First-principles data

We ran MACE-MPA-0 (machine-learned potential) on BaSc2B2O7 (space group R32) and found that its formation energy is -3.13 eV per atom.